Simulation summary

Calculations on the band of the C-C stretch of CH3 bonded to C (mixed with the torsion of OH bonded to Si; the lower in wavenumber of 2 such; one mode per cell) at the reacting site after the step O-HfCl3* + tBuOH → O-HfCl2(OtBu)* + HCl (earlier: HfCl4 binds at O-H and loses Cl as HCl) on hydroxylated α-cristobalite SiO2(101) (single silanols, 4.9 OH/nm²) (slab model with a cell area of 1.6 nm²) with r2SCAN+rVV10 (remark: the product may have lower forms) yield a mean length of the stretching bonds of 1.522 Å, a Cartesian force constant between the bond's two atoms (along the bond) of 17.6 eV/Å² and a share of the named motion in the band of 45 %.